DFT results

At the DFT (LDA) level, Sc₂Au₂SnGe (scandium gold tin germanide) in P4̄m2 shows a mixing enthalpy with respect to F4̄3m ScAuSn and F4̄3m ScAuGe of 13.60 meV/atom.